DFT results

| Compound | Symmetry | Functional | Average distance between W and its 7 nearest neighbours [Å] |
|---|---|---|---|
| Zr₃WO₈ | P1, triclinic | r²SCAN | 2.084 |